DFT results

mercury sulfide (HgS) in P3121; PET-OMAD-S (machine-learned potential) (remark: doubtful: it includes the strain energy of another functional's geometry); relative energy E_rel (reference: P3221 structure): 112.1 meV atom⁻¹